Calculated properties

We ran Stillinger-Weber (force field) on Hg4Se3Te [Cm] and found that its volume is 29.5 Å³ per atom.

We ran r2SCAN meta-GGA on Ba2LaAsO6 [Fm-3m, cubic] and found that its volume is 14.9 Å³ per atom.